{"formula": "N2SZr3", "sg": "P6_3/mmc", "xc": "r2SCAN+rVV10", "near-Fermi-level density of states (DOS, window half-width ≈ 0.4 eV) [states/eV per atom]": 0.287}